DFT results

GGA-PBEsol run on orthorhombic WAu5ZnPd (space group Fmm2, no. 42) (remark: doubtful: the cell and its end members may not have kept one structure) finished: excess enthalpy over a mechanical mixture of Fmmm WAu5Pd2 and Fmmm WAu5Zn2 = -22.68 meV per atom